{"formula": "Cl12 Hg3 U1", "sg": "P-31m", "xc": "HSE06+D3", "heat of formation [eV/atom]": -1.14}
{"formula": "B2 Ge1 Mo5", "sg": "I4/mcm", "xc": "r2SCAN+rVV10", "heat of formation [eV/atom]": -0.33}
{"formula": "c-indium oxide", "measured": "formation enthalpy -221.3 kcal/mol (298 K)", "xc": "r2SCAN", "heat of formation [eV/atom]": -1.85}
{"formula": "Ag1 Ba2 Pt1", "sg": "Pmmn", "xc": "r2SCAN", "heat of formation [eV/atom]": -0.58}